Simulation summary

Crystal  Symmetry  System  Method  Remark  Result  experiment
PtPdSi2  P2_1/m  ε_[100] = -0.5%, uniaxial  PW91  -  density of electronic states g(E) within roughly 0.2 eV on either side of the Fermi level 0.236 states/eV per atom  -
Mg4Bi2Se  P4/mmm  -  r2SCAN+rVV10  -  density of electronic states g(E) within roughly 0.2 eV on either side of the Fermi level 0.351 states/eV per atom  -
Ru6GeSn  R-3m  -  GGA-PBEsol  -  density of electronic states g(E) within roughly 0.2 eV on either side of the Fermi level 1.133 states/eV per atom; spin polarisation near the Fermi level 1.44 %; maximum spin magnetic moment on a single atom 0.679 μB  -
MoPt  P-3m1  -  WC  -  density of electronic states g(E) within roughly 0.2 eV on either side of the Fermi level 1.084 states/eV per atom  -
WZrSe4  P-6m2  lattice fixed to that of WMoSe4  DFT-LDA  -  density of electronic states g(E) within roughly 0.2 eV on either side of the Fermi level 0.373 states/eV per atom  -
Ta3Ge4Si2  C222  ε_[001] = +1%, uniaxial  GGA-PBE  -  density of electronic states g(E) within roughly 0.2 eV on either side of the Fermi level 0.378 states/eV per atom  -
B2 CaCd  Pm-3m  -  r²SCAN  -  density of electronic states g(E) within roughly 0.2 eV on either side of the Fermi level 0.652 states/eV per atom; ⟨vF⟩ 7.221 10⁵ m/s  -
ordered In0.75Al0.25P  Pmmm  -  GGA-PBE  -  density of electronic states g(E) within roughly 0.2 eV on either side of the Fermi level 0.317 states/eV per atom  -
Ta2W2CN3  P4/mmm  under 8 GPa  GGA-PBEsol  -  density of electronic states g(E) within roughly 0.2 eV on either side of the Fermi level 0.528 states/eV per atom  -
Ba2ZrRuO6  Fm-3m  (001) in-plane biaxial strain of -1%  GGA-PBEsol  -  density of electronic states g(E) within roughly 0.2 eV on either side of the Fermi level 0.264 states/eV per atom; spin polarisation near the Fermi level -93.25 %; maximum spin magnetic moment on a single atom 1.069 μB  -
Co2PBr  P3m1  -  rev-vdW-DF2  doubtful  density of electronic states g(E) within roughly 0.2 eV on either side of the Fermi level 0.501 states/eV per atom; spin polarisation near the Fermi level -19.04 %  -
Sr2TiRuO6  I4/m  (001) in-plane biaxial strain of +2.4%  r²SCAN  -  density of electronic states g(E) within roughly 0.2 eV on either side of the Fermi level 0.220 states/eV per atom; spin polarisation near the Fermi level -100 %; maximum spin magnetic moment on a single atom 1.473 μB  -
ordered Zr0.5Ti0.5N  Pmmn  -  r²SCAN  -  density of electronic states g(E) within roughly 0.2 eV on either side of the Fermi level 0.322 states/eV per atom  -
ordered SnS0.5Te0.5  Pm  lattice fixed to that of Ge2STe  GGA-PBEsol  -  density of electronic states g(E) within roughly 0.2 eV on either side of the Fermi level 0.188 states/eV per atom; ⟨vF⟩ 5.881 10⁵ m/s  -
Pt6TiSi2  P-6  -  GGA-PBE  -  density of electronic states g(E) within roughly 0.2 eV on either side of the Fermi level 0.224 states/eV per atom  -
TiSe  P6_3/mmc  (0001) in-plane biaxial strain of -2.4%  r2SCAN+rVV10  -  density of electronic states g(E) within roughly 0.2 eV on either side of the Fermi level 0.478 states/eV per atom; strain energy Es 11.93 meV atom⁻¹; ⟨σ∥⟩ (tension positive) -4.939 GPa  -
WMo2  P-3m1  (0001) in-plane biaxial strain of +0.5%  SCAN  -  density of electronic states g(E) within roughly 0.2 eV on either side of the Fermi level 0.502 states/eV per atom; ⟨vF⟩ 8.100 10⁵ m/s; strain energy Es 1.043 meV atom⁻¹; ⟨σ∥⟩ (tension positive) 2.283 GPa  -
InGaNSb  R3m  (0001) in-plane biaxial strain of +2.4%  r2SCAN+D3(BJ)  -  density of electronic states g(E) within roughly 0.2 eV on either side of the Fermi level 0.163 states/eV per atom  -
HfZr4C2N3  Cm  -  r²SCAN  -  density of electronic states g(E) within roughly 0.2 eV on either side of the Fermi level 0.237 states/eV per atom  -
NiPd3Ge4  Pm  (001) in-plane biaxial strain of +1.2%  GGA-PBEsol  -  density of electronic states g(E) within roughly 0.2 eV on either side of the Fermi level 0.277 states/eV per atom; strain energy Es 2.521 meV atom⁻¹; ⟨σ∥⟩ (tension positive) 2.236 GPa  -
NiAs-type MnSb  P63/mmc  -  rSCAN  -  density of electronic states g(E) within roughly 0.2 eV on either side of the Fermi level 0.407 states/eV per atom; ⟨vF⟩ 5.765 10⁵ m/s; spin polarisation near the Fermi level 3.60 %; maximum spin magnetic moment on a single atom 3.841 μB  ordered moment = 3.3 μB (powder, for Mn, 293 K, form factor extrapolated to H = 0, neutron diffraction)
LiNiGa2  Fm-3m  -  GGA-PBE  -  density of electronic states g(E) within roughly 0.2 eV on either side of the Fermi level 0.266 states/eV per atom; ⟨vF⟩ 9.142 10⁵ m/s  -
PbSi3C2Ge2  Cm  -  GGA-PBEsol  -  density of electronic states g(E) within roughly 0.2 eV on either side of the Fermi level 0.248 states/eV per atom  -
MgGePBi  R3m  ε_[1-100] = -1.6%, uniaxial  PBE+D3(BJ)  doubtful  density of electronic states g(E) within roughly 0.2 eV on either side of the Fermi level 0.352 states/eV per atom  -